First-principles data

- reaction Rh(EtCp)(chd)* → Rh(cyclo[CH2CHCHCHCHCH])(EtCp)* + H* on Rh(211), chd: 1,3-cyclohexadiene: RPBE//rev-vdW-DF2 (remark: further bonds break past the saddle) activation barrier from the adsorbed reactant 0.62 eV, energy of the transition state relative to the gas-phase reactant 0.18 eV
- dissociation of adsorbed cyclo[CH(SiCl)CHCHCHCH] into adsorbed Cp and adsorbed SiCl on Ru/Si-terminated CsCl-type RuSi(110): optB88-vdW//rev-vdW-DF2 (remark: the same calculation in rev-vdW-DF2 missed its lab check) activation barrier from the adsorbed reactant 0.78 eV